Mg<sub>2</sub>CaTe<sub>3</sub> in No. 63 by DFT-PBEsol (remark: doubtful: the cell and its end members may not have kept one structure) -> energy of mixing from MgTe and CaTe in the P63mc structure 45.41 meV/atom